Calculated properties

compound & space group & theory & result \\
\hline
MnTi2O6 & Pbcn & HSE06 & HSE06 Young's modulus 295 GPa; shear modulus calculated with the HSE06 hybrid functional 114 GPa; bulk modulus calculated with the HSE06 hybrid functional 237 GPa; specific stiffness (E/ρ) 63.1 GPa cm³/g \\
CuNi3O4 & No. 139 & HSE06 & HSE06 Young's modulus 245 GPa; shear modulus calculated with the HSE06 hybrid functional 94 GPa; bulk modulus 203 GPa \\